Calculated properties

According to HSE06@PBE, an atomically thin sheet of ordered SnS<sub>1.5</sub>Se<sub>0.5</sub> (space group #6) (2 layers) (remark: doubtful) has an electron affinity χ of 5.27 eV.